Simulation summary

Task: estimate the BLYP result for Zr2Hf2As (P-3m1).
Answer: D(E) averaged from about 0.2 eV below to about 0.2 eV above EF 0.907 states/eV per atom

Task: estimate the r2SCAN result for HgMgO2 (R-3m).
Answer: hole eff. mass (directional harmonic avg.) 1.345 m₀